Simulation summary

solid Cr(C14H16)(CO)3 (C14H16 has SMILES C=C(C)CC1=C(C)Cc2ccccc21), molecular crystal, space group P21/c, 4 formula units per primitive cell
functional: rev-vdW-DF2
calculated density: 1.447 g/cm^3
unique-axis lattice constant: 13.621 Å

the reaction BH3* → BH2* + H* on Ru(10-15) precovered with 11.8 B per nm², 1.35 nm² cell
functional: harmonic transition-state theory on RPBE//rev-vdW-DF2
log10 of the forward rate constant in s⁻¹ at 200 °C: 11.7
log10 of the forward rate constant in s⁻¹ at 300 °C: 12.0
log10 of the forward rate constant in s⁻¹ at 400 °C: 12.2
log10(k_rev/s⁻¹) at 300 °C, per site at unit coverages: 10.2
log10 of the reaction probability per incident gas molecule at 300 °C: 0.0

the reaction SiI3CH3* → CH3* + SiI3* on Si-terminated hexagonal MoSi2(10-11)
functional: RPBE//rev-vdW-DF2
apparent activation barrier, referenced to the gas-phase reactant: 1.85 eV

amorphous gallium-zinc oxide (1:1 Ga:Zn), Ga atom (bonded to 4 O at 1.81 to 1.90 Å) (the lower in coupling of 2 such), defect-free, quenched sample 4
functional: r²SCAN
remark: such values missed their lab check; a learned potential made the glass
quadrupole interaction constant C_Q of the ⁷¹Ga nucleus: 15.1 MHz
EFG asymmetry parameter η: 0.55